Computed values

crystal	case	method	remark	a$_{iso}$(¹¹B) [MHz]	¹¹B anisotropic hyperfine constant b (A∥ = a + 2b) [MHz]
cubic BN	carbon substituting for boron paired with silicon substituting for boron, charge +1, spin 1/2, about Cs symmetry, nucleus: B with 4 N at 1.54 to 1.57 Å, 2.32 Å from the atom with the most spin, mean of 2 alike	DFT-HSE06	this charge is never the stable one; in a test radical the isotropic part was over 25% off the all-electron value	20.0	1.54